Formula  Symmetry  Functional  ΔHf [eV/atom]  experiment
A-type gadolinium sesquioxide  -  HSE06  -3.51  Gd2O3 (Ia-3): formation enthalpy -1819.6 kJ/mol, or -3.7718 eV/atom (298.15 K)
ScVPt6  Fm-3m  r2SCAN  -0.82  -
Nb4SiC3  P63/mmc  r2SCAN  -0.61  -
sodium ferrate(VI)  Cmcm  r2SCAN+U  -1.31  Na2FeO4 (phase not stated): formation enthalpy -251 kcal/mol, or -1.55 eV/atom
CsSnBi  Cmc21  r2SCAN  -0.39  -
GaSiSe3  R-3  rev-vdW-DF2  -0.42  -
Nb3V3O8  P-1  r2SCAN+U  -2.46  -
TiO2  R3  r2SCANh  -3.21  TiO2 (phase not stated): formation enthalpy -944.7 kJ/mol (from enthalpy of combustion of the metal)
Sc8Zn3B12  Imm2  r2SCAN  -0.75  -
Zn4SnS6  C222  r2SCAN  -0.82  -
TiRu2O6  P21212  r2SCAN  -1.86  -
K6NaCaSc(CN2)6  P2/m  r2SCAN  -0.76  -